First-principles data

HSE06 on r2SCAN geometries run on am-InGaZnO4, O atom (bonded to 2 In and 2 Zn; to 2 In and 1 Zn without the defect; 2.40 Å from the defect) at interstitial H (charge -1; as H on metal; nearest metals Zn at 1.7 Å, Zn at 1.8 Å, In at 2.2 Å, Zn at 2.5 Å and In at 3.2 Å) (remark: such values missed their lab check; a learned potential made the glass; usually not the lowest form at this charge) finished: ¹⁷O quadrupolar coupling constant C_Q = -4.26 MHz
DFT-LDA run on Mg/Ta co-substituted wurtzite AlN with cation-site fractions of 16.7% Mg and 8.33% Ta, (0001) growth plane, +2% biaxial strain, one quasi-random Al36Mg8Ta4N48 simulation cell, free of domain walls (remark: not checked against measurements) finished: elastic modulus C11 = 306 GPa, elastic modulus C12 = 118 GPa, elastic modulus C13 = 117 GPa, elastic modulus C33 = 207 GPa, elastic modulus C44 = 109 GPa
r2SCAN meta-GGA run on zinc blende AlN with Yb on 16.7% of the cation sites, stress-free, one quasi-random Al40Yb8N48 cell (remark: not checked against measurements) finished: energy relative to the wurtzite phase = 79.1 meV per formula unit
HSE06 hybrid DFT run on 4H-SiC in P63mc, Mn on Si's site, 4H polytype, charge +1, spin 1, on the hexagonal site of Si, about C3v symmetry, nucleus: C with 4 Si at 1.88 to 1.90 Å, 4.73 Å from the atom with the most spin, mean of 3 alike (remark: may be spin-contaminated) finished: A(¹³C) principal value (smallest in magnitude) = -0.35 MHz, A(¹³C) principal value (second largest in magnitude) = -0.39 MHz, largest-magnitude principal value of the ¹³C hyperfine tensor = -1.56 MHz, part of the ¹³C hyperfine constant a_iso due to core-electron spin polarization = 0.70 MHz
rev-vdW-DF2 run on SiH3I adspecies on the Si termination of CoSi2(111) (remark: this method missed its lab check on binding energies) finished: harmonic-oscillator adsorption free energy at 10 Pa, 200 °C = 0.76 eV, harmonic-oscillator adsorption free energy at 10 Pa, 300 °C = 0.98 eV, harmonic-oscillator adsorption free energy at 10 Pa, 400 °C = 1.21 eV
ωB97M-V/C-PCM//B3LYP-D4 run on aqueous wet-etch step in which water breaks the Ge-H bond of the germanium model cluster GeH(GeH3)2-H, 1 further explicit water, in pure water, direct path with no adduct (remark: this method missed its lab check; the change with temperature is unreliable; ωB97M-V's barriers for Ge and SiGe are far above those from measured etch rates) finished: log10 of the Eyring rate constant per bond (s⁻¹) in pure water at 80 °C = -20.0, log10 of the Eyring rate constant per bond (s⁻¹) in pure water at 160 °C = -15.2
HSE06-D3(BJ)//r2SCAN+rVV10 run on beta-Si3N4 (0001) with 6.0 OH and 6.0 NH groups per nm², reaction O-H* + Mo(NtBu)2(NMe2)2 → O-Mo(NtBu)2(NMe2)* + HNMe2 (Mo(NtBu)2(NMe2)2 = bis(tert-butylimido)bis(dimethylamido)molybdenum), A = 1.50 nm² per cell (remark: r2SCAN+rVV10 missed its lab check on barriers; a lower path may exist; the saddle may be that of another motion; the slab has a lower form) finished: activation barrier from the adsorbed state = 0.05 eV, TS energy relative to separated reactants = -1.13 eV
a collision-limit estimate on CCSD(T)//PBE0-D3(BJ) run on the gas-phase reaction LaCl3(PMe3) → LaCl3 + PMe3 (remark: not checked against measurements) finished: maximum possible log10 k∞ at 200 °C, k∞ in s⁻¹ = 5.4, maximum possible log10 k∞ at 300 °C, k∞ in s⁻¹ = 7.7, maximum possible log10 k∞ at 400 °C, k∞ in s⁻¹ = 9.4